DFT results

Ge2N2O (Cmc21), -1.2% uniaxial strain along [001] by PBE+D3 → hole effective mass mh* harmonically averaged over directions 1.781 m0
Pb2ZnF6 (#139), 2.5 GPa by r²SCAN+rVV10 → hole effective mass mh* harmonically averaged over directions 1.156 m0
Ba3HfTi2O9 (#38), +1% strain applied along the [001] axis by DFT-PBE (remark: doubtful) → hole effective mass mh* harmonically averaged over directions 1.604 m0
MgFBr (P63/mmc), +1.2% uniaxial strain along [1-100] by LAK → hole effective mass mh* harmonically averaged over directions 1.585 m0, strain energy per atom 0.049 meV/atom, axial stress under uniaxial loading (tensile positive) 0.058 GPa